Computed values

At the r2SCAN+rVV10 level, Si₂Cl₆ adsorbate on the clean (111) surface of platinum (not dissociated, surface concentration 0.94E14 cm-2) (remark: at best metastable, as a reacted form is lower in r2SCAN+rVV10) shows a shortest nonbonded distance from adsorbate Cl to surface Pt of 3.12 Å, a largest change in Si-Si bond length on adsorption of 0.037 Å and a largest change in Si-Cl bond length on adsorption of 0.007 Å.